Calculated properties

According to DD-r²SCAN, a Mn substitutional on Y in C-type Y2O3 (Y site type: 6 × O at mean 2.28 Å, spin polarization 4 μB at q = 0 and 5 μB at q = -1) (remark: the host also self-traps holes; such values missed their lab check) has a classical (Franck-Condon) emission energy for radiative hole capture at charge -1 of 1.48 eV and a vertical optical transition energy for hole ionization at q = 0 of 5.12 eV.

At the HISS level, a bismuth substitutional on lanthanum (Bi_La) in hexagonal La2O3 (space group P-3m1, #164) (total magnetization (μB): 1 for q = -1, 0 for q = -2) (remark: one charge is never the lowest (negative U); the same atoms are lower as another defect; such values missed their lab check) shows an Eem for electron capture at q = -1 (vertical, if radiative) of 0.35 eV and an E_opt (vertical), electron photoionization to the conduction band from charge -2 of 2.84 eV.